Computed values

compound	space group	case	theory	remark	result
CuAu	P4/mmm	cleavage on the (111) plane, L10 structure, cut between atomic planes 2.23 Å apart, with Cu and Au outermost on both sides	DFT (r2SCAN)	-	traction at a rigid opening displacement of 0.15 Å 10.4 GPa; traction at a rigid opening displacement of 0.3 Å 15.0 GPa; traction at a rigid opening displacement of 0.45 Å 16.3 GPa; traction at a rigid opening displacement of 0.6 Å 15.8 GPa; traction at a rigid opening displacement of 0.8 Å 13.8 GPa; traction at a rigid opening displacement of 1.05 Å 11.1 GPa
the reaction Si3H8* → SiH3SiH2* + SiH3* on Si-terminated tetragonal WSi2(112) precovered with 14.5 Si per nm²	-	1.24 nm² cell	optB88-vdW//rev-vdW-DF2	the same calculation in rev-vdW-DF2 missed its lab check on clean surfaces' barriers; an adsorbed state may be short-lived; the surface itself rearranges; the layer rearranges into a lower form than its reference; the search may have missed a lower arrangement of the layer	Ea,rev (from separately adsorbed products) 2.79 eV
polar Pca2₁ phase of ZrO2 with 6.25 cat.% Y and 6.25 cat.% Nb	-	(001) film at +2% biaxial strain, one quasi-random Zr28Y2Nb2O64 cell, lowest unconstrained path found for polarization reversal in 32 formula units	r2SCAN+rVV10	-	volume per cation at the transition state 35.30 Å^3; theoretical bandgap (at the transition state) 3.71 eV
gas-phase dissociation Mg(NH2)(NEt2) → Mg(NH2) + NEt2	-	-	CCSD(T)//ωB97X-D3(BJ)	not checked against measurements	bond dissociation energy at 0 K 3.14 eV
hydroxylated anatase TiO2(001), OH_t density = 4.7 nm⁻² (t = terminal)	-	reaction OH* + N2H4 → NHNH2* + H2O (surface group's replacement), 1.28 nm² cell	RPBE//r2SCAN+rVV10	not checked against measurements; a barrierless path may exist	activation barrier relative to the adsorbed state 0.73 eV; transition-state energy relative to the separated reactants 0.96 eV; reverse activation barrier measured from the adsorbed final state 0.01 eV; overall activation energy, largest rise from any state to a later one, with desorption included 0.96 eV
h-BN	#194	V(B)-Si(B) associate, at the measured lattice, charge -3, spin 1/2, about C1 symmetry, nucleus: Si with 3 N at 1.69 to 1.80 Å, part of the defect and with the most spin	DD-PBE0 on HSE06 geometries	-	Voronoi spin population of the atom 0.554 electrons
fifth transition state in the aqueous cleavage of the Si-O bond of SiF3-OSn(OH)3 (a cluster model of a silicate of Sn) by H3PO4	-	3 further explicit waters, etchant at 1 mol/L, associative path; at this point: Si-O breaks	ωB97M-V/SMD//B3LYP-D4	-	Wiberg bond order between the central Si and the leaving O 0.17; IAO partial charge of the central Si 1.98 e; IAO charge on the leaving O -0.83 e
amorphous In-Zn-O with In:Zn = 2:1	-	O atom (bonded to 2 In and 1 Zn at 1.96 to 2.13 Å), defect-free, quenched sample 6	r2SCAN with semicore states	such values missed their lab check; a learned potential made the glass	oxygen-17 quadrupolar coupling C_Q 3.03 MHz
reaction Ru(cymene)(chd)* + O* → Ru(cyclo[CH2CHCHCHCHCH])(cymene)* + OH* on Ru(10-15) precovered with 5.9 O per nm²	-	1.69 nm² cell, chd: 1,3-cyclohexadiene, cymene: p-cymene	harmonic transition-state theory on rev-vdW-DF2	this method missed its lab check on clean surfaces' barriers; the layer rearranges into a higher form than its reference, and a lower one may exist; an adsorbate's ring lies on the surface, and has nearly left its metal; an adsorbed state may be short-lived; it may split as it lands; the barrier may be far too high, as the path may not begin at the reactant's lowest pose; the search may have missed a lower arrangement of the layer; may be too fast, as any rise to the separated fragments isn't counted	log10 k_fwd (s⁻¹ per site, unit coverages) at 200 °C -2.0; log10 k_fwd (s⁻¹ per site, unit coverages) at 300 °C 0.6; log10 k_fwd (s⁻¹ per site, unit coverages) at 400 °C 2.5
ferroelectric LiTaO3	R3c	Bi on Ta's site	hybrid DFT (HSE06)	spin-orbit coupling matters here, and is left out; the host's gap is unsure	trap level Et − Ev (2-/0) 3.03 eV; trap depth Ec − Et (2-/0) 2.40 eV
the gas-phase ion-pair formation e⁻ + Zr(OMe)4(NCMe) → Zr(OMe)3(NCMe)⁺ + OCH3⁻ + e⁻	-	NCMe: acetonitrile	r2SCAN-D4//ωB97X-D3(BJ)	not checked against measurements	thermochemical threshold at 0 K 7.17 eV
zinc-blende CdTe	#216	Sb(Cd), net spin 0 μB at charge +1 and 1 μB at charge 0	DD-r2SCAN	-	trap level Et − Ev (0/+) 1.41 eV; trap depth Ec − Et (0/+) 0.39 eV
bare Al(111)	-	ordered monolayer of the carboxylic acid C5H10O2 (R-COOH → RCOO* + ½ H2, R = butyl), 4.15 molecules per nm², 2 per cell	r2SCAN+rVV10 on rev-vdW-DF2 geometries	this kind of calculation missed its lab check; such changes were mostly too negative; a thicker slab binds a little more weakly	change in work function after coating (Δφ) -1.77 eV
amorphous In-Ga oxide (In:Ga = 2:1)	-	O atom (bonded to 3 In and 1 Ga; 2.65 Å from the defect) at an O vacancy holding one H (charge -1; as H on metal; the missing O was bonded to 2 In and 1 Ga; nearest metals In at 1.6 Å, Ga at 1.8 Å, In at 2.2 Å, In at 3.5 Å and In at 3.5 Å)	HSE06 on r2SCAN geometries	such values missed their lab check; a learned potential made the glass; it may ionize in a larger cell; metals trap two of the electrons, and in HSE06 such forms are almost never as stable as charge +1	oxygen-17 quadrupolar coupling C_Q 2.33 MHz
Zn2SnO4 (P4122) with Mo on 6.25% of the Sn sites (7.7×10²⁰ cm⁻³)	-	periodic array of neutral dopants, at the undoped r2SCAN lattice, no spin-orbit coupling	DFT (r2SCAN)	not checked against measurements	projection of the CBM state onto Mo 0.8 %; conduction band edge spin splitting (minority minus majority) 0.008 eV
an O vacancy near the interface of HfO2/SiO2 on Si(110)	-	4.8 Å into the amorphous HfO2 from interface 2, the first interface of SiO2 with HfO2, total charge +1, reaction: H in the O vacancy → the vacancy + H on a nearby anion	r2SCAN + harmonic transition-state theory	one path at one site in one model; only H's modes are counted; no tunnelling; not checked against measurements	forward H/D kinetic isotope effect at 125 °C 1.5; forward H/D kinetic isotope effect at 400 °C 1.5